HISS predicts that an O vacancy with added H near the interface of monoclinic HfO2(001) on amorphous SiO2 (1.5 Å inside the m-HfO2 layer, measured from interface 1) (remark: one site in one model; the defect moves or rebonds away from this site; not checked against measurements) has an energy gain on capture of a free H atom (positive if bound) without change of the charge state +1 of 3.05 eV.
HSE06 hybrid DFT predicts that an O-vacancy center plus extra H in the near-interface region of the Al2O3/Ge(001) structure (0.4 Å into amorphous Al2O3 from interface 1, the upper Ge(001) face against Al2O3) (remark: one site in one model; includes a wider rearrangement of the stack; the carrier is trapped on other atoms nearby; its rebonding leaves an atom further out short of a bond; not checked against measurements) has an energy gain on capture of a free H atom (positive if bound) without change of the charge state -1 of 3.41 eV.